DFT results

Within r2SCAN, Ca_Si in zinc-blende SiC (charge -1, 1 unpaired electron) is found to have a Ca displacement from the ideal lattice site of 0.15 Å.